First-principles data

- triclinic In2Na2SiGe3O12 (P1): HISS+SOC calculated band gap E_g 5.7 eV
- trigonal Ru9W2Mo (P-3m1): PET-MAD-S 1.6 (machine-learned potential) incompressibility 258 GPa
- tetragonal Pb2NiRhCa (I-4m2): r²SCAN ρ 9.129 g/cm3, nearest-neighbor distance averaged over all atoms 2.778 Å, lattice constant a 4.272 Å, unit-cell parameter c 12.28 Å, Pb-site bond length averaged over the 5 nearest neighbours 2.718 Å
- rhombohedral Al3PO7 (R3m): SevenNet-0 (machine-learned potential) single-crystal elastic constant C44 73.05 GPa, Poisson's ratio (Voigt–Reuss–Hill average) 0.293, longitudinal sound speed in the polycrystalline material 9.107 km/s, v_t (polycrystal) 4.931 km/s, Θ_D (elastic) 749.9 K
- Sb4AlNAs4 (I-4), on the lattice of Sb4GaNAs4: MACE-MPA-0 (machine-learned potential) (remark: doubtful: it relaxed to a cell whose proportions differ from the given one's by over 8%) wavenumber of the lowest-lying optical phonon at the Brillouin zone centre (negative if imaginary) 20.05 cm⁻¹
- tetragonal AlMg2NaS4 (I-42m): DSH calculated direct band gap 5.546 eV
- ScGaAl2N4 (Pmm2), +3% biaxial strain in the (001) plane: GGA-PBEsol strain energy per atom 11.34 meV atom⁻¹, mean in-plane stress (negative in compression) 5.056 GPa
- monoclinic SnHgLi2SeTe3 (Cm): HSE calculated direct band gap 1.268 eV
- ReB2 (P63/mmc): LDA (VWN) DOS within ~0.4 eV of E_F 0.369 states/eV per atom
- hexagonal ordered Ba0.5Ca0.5Se (P63/mmc): GGA-PBEsol wavenumber of the lowest-lying optical phonon at the Brillouin zone centre (negative if imaginary) 53.50 cm⁻¹
- orthorhombic FeBr4 (Cmmm): r2SCAN+rVV10 (remark: doubtful: it relaxed to a cell whose proportions differ from the given one's by over 8%) total magnetic moment per atom 0.0 μB/atom
- orthorhombic Pb2Hf (Cmcm): GGA-PBEsol average volume per atom 24 Å^3/atom
- orthorhombic Cd5S3SeTe (Imm2): GGA-PBEsol Θ_D (elastic) 193.6 K
- monoclinic Bi2Se3 (C2/m): PET-OMat-S+D3(BJ) (machine-learned potential) maximum phonon frequency at Γ (simulation cell) 177.7 cm⁻¹
- tetragonal Ni2ZrSi2 (I4/mmm), -0.75% uniaxial strain along [001]: LDA (VWN) calculated band gap E_g 0.0 eV
- monoclinic Si2C3 (C2/m): HSE calculated band gap E_g 1.7 eV